First-principles data

## NdS(100) [Fm-3m]/Cu2CdSnS4(001) [I-42m] stack
r²SCAN+rVV10 results
closest atomic contact across the interface: 2.76 Å
interfacial dipole energy: -2.30 eV